compound  case  method  remark  oxygen-17 quadrupolar coupling C_Q [MHz]
amorphous In-Ga-Zn oxide (In:Ga:Zn = 3:2:1)  O atom (bonded to 1 In, 1 Ga and 2 Zn; to 1 Ga and 2 Zn without the defect; 3.06 Å from the defect) at an O vacancy holding one H (charge +1; as H on metal; the missing O was bonded to 1 In, 1 Ga and 2 Zn; nearest metals Ga at 1.9 Å, Zn at 2.3 Å, In at 2.5 Å, Zn at 2.6 Å and Ga at 3.2 Å)  HSE06 on r²SCAN geometries  such values missed their lab check; a learned potential made the glass; includes a lasting rearrangement of the glass  3.90